Calculated properties

melt-quenched amorphous InGaZnO4 (quench rate 270 K/ps), O atom (bonded to 2 In and 1 Ga; 2.65 Å from the defect) at interstitial H (charge -1; as H on metal; nearest metals Zn at 1.6 Å, Zn at 2.0 Å, In at 2.7 Å, Ga at 2.8 Å and Zn at 3.1 Å)
functional: LAK on r²SCAN geometries
remark: such values missed their lab check; a learned potential made the glass; usually not the lowest form at this charge; includes a lasting rearrangement of the glass
¹⁷O quadrupole coupling C_Q (eQV_zz/h): 4.09 MHz